{"formula": "RbKZn2P2", "sg": "P-3m1", "xc": "PET-OMAD-S (machine-learned potential)", "average volume per atom [Å³ per atom]": 24.6}
{"formula": "Ti2VMo2", "sg": "R-3m, No. 166", "xc": "PET-MAD-S 1.6 (machine-learned potential)", "average volume per atom [Å³ per atom]": 15.6}
{"formula": "Y3PSe2", "sg": "P-3m1", "xc": "vdW-DF3-opt2", "average volume per atom [Å³ per atom]": 23.1}
{"formula": "infinite-layer SrCuO2", "sg": "P4/mmm", "case": "-0.8% biaxial strain in the (001) plane", "xc": "DFT (LDA)", "average volume per atom [Å³ per atom]": 12.3}
{"formula": "DyTi2Co2", "sg": "I4/mmm, No. 139", "case": "-0.75% uniaxial strain along [100]", "xc": "SevenNet-0 (machine-learned potential)", "remark": "doubtful: it relaxed to a cell whose proportions differ from the given one's by over 8%", "average volume per atom [Å³ per atom]": 16.7}
{"formula": "ordered GeS0.5Te0.5", "sg": "R3m, No. 160", "xc": "DFT (LDA)", "average volume per atom [Å³ per atom]": 21.9}
{"formula": "W2RuPt", "sg": "I4/mmm, No. 139", "xc": "DFT-r2SCAN", "average volume per atom [Å³ per atom]": 14.9}
{"formula": "Sc5Ni3", "sg": "P4/mmm", "xc": "DFT-PBEsol", "average volume per atom [Å³ per atom]": 17.7}
{"formula": "HgCP2", "sg": "P21/c", "xc": "rVV10", "average volume per atom [Å³ per atom]": 23.6}
{"formula": "K2SnSTe2", "sg": "P3m1", "xc": "optB88-vdW", "average volume per atom [Å³ per atom]": 32.8}
{"formula": "ScIrCoGa", "sg": "F-43m, No. 216", "xc": "DFT-HSE06", "average volume per atom [Å³ per atom]": 14.1}
{"formula": "ZrOHI", "sg": "R-3m, No. 166", "case": "at 2 GPa", "xc": "HSE06+D3(BJ)", "average volume per atom [Å³ per atom]": 14.6}
{"formula": "In4Bi3N", "sg": "P-43m, No. 215", "xc": "vdW-DF-cx", "average volume per atom [Å³ per atom]": 31.9}
{"formula": "TaVAu6", "sg": "Cmmm, No. 65", "xc": "DFT (LDA)", "average volume per atom [Å³ per atom]": 16.3}
{"formula": "SrMgBiH", "sg": "P4/nmm, No. 129", "xc": "DFT-r2SCAN", "average volume per atom [Å³ per atom]": 24.2}
{"formula": "GaAlNP", "sg": "Cc, No. 9", "xc": "DFT-PBEsol", "average volume per atom [Å³ per atom]": 14.9}